Formula & Space group & System & Functional & Calculated band gap [eV] \\
\hline
ZrHfO$_{4}$ & P2$_{1}$/c & -2.25% strain applied along the [001] axis & PBE0@PBE & 6.45 \\
Mo$_{4}$Se$_{3}$Te$_{5}$ & Pm & - & PBE+D3(BJ) & 0.00 \\